First-principles data

At the r2SCAN+U+rVV10 level, MnSb2H4F16 (space group P-1, no. 2) shows a separation of the two highest valence bands in the VBM spin channel of 0.14 eV and an energy separation between the spin-up and spin-down valence-band maxima of 2.35 eV. According to DFT (r2SCAN), AgPd2Ba3 (space group R-3c, no. 167) has an elastic constant C11 of 48.4 GPa, an elastic constant C12 of 31.6 GPa, an elastic constant C13 of 21.2 GPa, an elastic constant C33 of 69.1 GPa, an elastic constant C44 of 11.6 GPa and an elastic constant C14 of -0.1 GPa. According to DFT (r2SCAN), SrCs2P2O6 (space group R-3m, no. 166) has an energy separation between the two highest valence bands of 0.59 eV. According to DFT (r2SCAN), La2Ag6Ga3 (space group P-62m) has an occupation n_4s per Ga atom of 1.3, a normalized first moment of the occupied Ga 4s projected density of states about EF of -6.48 eV, an occupation n_4p per Ga atom of 2.5 and a normalized first moment of the occupied Ga 4p projected density of states about EF of -2.27 eV. At the DFT (r2SCAN) level, Al3Pt (space group Cmcm, no. 63) shows a mean atoms-in-molecules (AIM) basin volume for Pt of 36.5 Å^3 and a mean atoms-in-molecules (AIM) basin volume for Al of 9.6 Å^3. According to DFT (r2SCAN), delta-AlO2H (space group Pmn2_1, no. 31) has a c-axis hole mass mh,c of 0.93 mₑ, a hole eff. mass (a direction) of 4.9 mₑ and an effective hole mass parallel to b of 12 mₑ. At the DFT (r2SCAN) level, InZn2Sc (space group P4/mmm, no. 123) shows an incompressibility of 80 GPa. At the r2SCAN + spin-orbit coupling level, Cs2KNpO5 (space group Immm) shows an electronic band gap at the r2SCAN+SOC level of 0.90 eV.